Formula & Space group & System & Functional & Remark & Result \\
\hline
amorphous indium gallium zinc oxide with an atomic ratio of In:Ga:Zn = 1:2:1 & - & Zn atom (with a share of the trapped electrons; neighbours O at 1.97, 2.02 and 2.22 Å; nearest metal Ga at 2.44 Å; 2.02 Å from the defect) at an O vacancy holding one H (charge -1; as H on metal; the missing O was bonded to 3 Ga; nearest metals Ga at 1.4 Å, Zn at 2.0 Å, Ga at 2.3 Å, Zn at 3.0 Å and Ga at 3.2 Å) & r2SCAN & not checked against measurements; a learned potential made the glass; metals trap two of the electrons, and in HSE06 such forms are almost never as stable as charge +1; without the cell's charged background, about 0.2 eV higher per unit of positive charge; with the core hole its sign may differ & initial-state chemical shift of the Zn 1s binding energy from its mean in the defect-free film 0.74 eV; Zn 1s binding energy shift in the initial-state approximation, relative to the same atom without the defect 0.82 eV \\
CdY2Ge2 & P4/mbm & r2SCAN structure & r²SCAN + Boltzmann transport with a constant mean free path & not checked against measurements & [ρ(B) − ρ(0)]/ρ(0) (orbital, B ⊥ J, mean of three axes, Bλ = 100 T nm) 2.2 %; [ρ(B) − ρ(0)]/ρ(0) (orbital, B ⊥ J, mean of three axes, Bλ = 1000 T nm) 56 %; orbital Δρ/ρ (B ∥ I, three-axis average, Bℓ = 100 T nm) 0.90 %; orbital Δρ/ρ (B ∥ I, three-axis average, Bℓ = 1000 T nm) 17 % \\
Σ27 (115)[1-10] symmetric tilt grain boundary in bcc Mo & - & - & PBEsol & not checked against measurements & work of separation, W_sep 4.78 J/m2 \\
a-GaZnO (Ga:Zn = 1:1) & - & Ga atom (neighbours O at 1.83, 1.85 and 1.87 Å; nearest metal Zn at 2.88 Å; 1.8 Å from the defect) with the most spin in its sphere at an O vacancy (charge +1; the missing O was bonded to 1 Ga and 2 Zn; nearest metals Ga at 1.8 Å, Zn at 2.1 Å, Zn at 2.2 Å, Ga at 2.9 Å and Ga at 3.3 Å) & r2SCAN & not checked against measurements; a learned potential made the glass; this method's Ga and In couplings were 30 to 70% too small in two measured radicals; the isotropic part lacks core polarization; this form is never the stable one in HSE06 & A_iso(⁶⁹Ga) 1114 MHz; ⁶⁹Ga hyperfine tensor principal component with the smallest absolute value 1069 MHz; intermediate-magnitude principal value of the ⁶⁹Ga hyperfine tensor 1078 MHz; ⁶⁹Ga HFC tensor principal value of greatest magnitude 1194 MHz \\
a regular As-As bond near the interface of Al2O3 on As-terminated In0.5Ga0.5As(001) & - & 1.2 Å into the In0.5Ga0.5As from interface 1, the upper As-terminated (001) face of In0.5Ga0.5As against Al2O3, total charge 0, reaction: among the atoms of As-As + HF, a step that breaks As-As, Al-O and F-H and forms As-As, As-H, Al-F and Al-F & r²SCAN+rVV10 & one path at one site in one model; a more direct path may be much lower; an end point may not be fully relaxed; the path dips below its start; not checked against measurements & barrier for the forward reaction 0.30 eV \\
W/AlN(10-10) (single adatom, bare surface) & - & - & PBEsol & the same calculation in r2SCAN+rVV10 missed its lab check on metal adatoms & E_b of the adatom relative to the free atom (negative = bound) -3.961 eV \\
amorphous Al2O3 with 7.2 OH per 100 Å² of surface & - & reaction [C6H5S]* + MoCl5 → Cl* + [C6H5S]MoCl4 at a full inhibitor layer of benzenethiol (bound by PhSH + OH* → C6H5S* + H2O; 2.7 per nm²), 1.11 nm² cell & optB88-vdW//r²SCAN+rVV10 & not checked against measurements; in the adsorbed product the ligand only bridges to the surface; one patch of a glass that a learned potential made; the slab has a lower form & ΔE_rxn (separated reactants → adsorbed products) -1.80 eV \\
gaseous carbon monoxide (CO) & - & C atom (bonded to O), isolated molecule & r²SCAN+rVV10 & - & bond distance R(C–O) 1.13 angstrom \\
clean TiN(100) surface & - & reaction pyrrole → C4H4N* + H* (by C-H scission, with the H going to the surface's N), 1.16 nm² cell, gas at 10 Pa & transition-state theory on optB88-vdW//r²SCAN+rVV10 & r2SCAN+rVV10 missed its lab check on sticking probabilities; its electronic state is in doubt; the product can fall back, so it assumes a further step that takes 1 s; with estimated vibrations & lg(r_net / s⁻¹) per site, competing pathways excluded, T = 150 °C -17.4; lg(r_net / s⁻¹) per site, competing pathways excluded, T = 250 °C -16.5; lg(r_net / s⁻¹) per site, competing pathways excluded, T = 350 °C -15.8; lg(r_net / s⁻¹) per site, competing pathways excluded, T = 450 °C -15.3 \\
amorphous phase of InGaZnO4 (270 K/ps quench) & - & O atom (bonded to 1 In, 1 Ga and 2 Zn; 2.92 Å from the defect) at an O vacancy (charge 0; the missing O was bonded to 2 Ga and 1 Zn; nearest metals Zn at 1.6 Å, Ga at 1.8 Å, Ga at 1.8 Å, Zn at 3.2 Å and In at 3.4 Å) & HSE06 on r²SCAN geometries & such values missed their lab check; a learned potential made the glass & ¹⁷O C_Q -2.61 MHz \\
interface-adjacent O vacancy in the SiO2/4H-SiC(1-100) heterostructure & - & 3.2 Å into the amorphous SiO2 from interface 2, at a site bonded to 2 Si, Fermi level at the VBM of 4H-SiC, against O2 molecules & HSE06 & one site in one model; not converged with the cell's size; not checked against measurements & formation energy for a defect charge of +2 5.98 eV \\
unsupported (110) thin film of fluorite-structured CeO2 (Fm-3m) with 12 cation layers & - & bare & one-shot HSE06 on r²SCAN+rVV10 orbitals and geometries & this method missed its lab check; the k-mesh can miss a band edge & ionization energy from the bulk VBM averaged over both surfaces 6.03 eV \\